Computed values

ferroelectric lithium tantalate [R3c, rhombohedral], silver atom occupying a lithium lattice site (AgLi)
functional: DFT (r2SCAN)
remark: the spin is unsure
local magnetic moment on the Ag atom in charge state +2, within its PAW sphere: 0.71 Bohr magnetons
local magnetic moment on the Ag atom in charge state +1, within its PAW sphere: 0.44 Bohr magnetons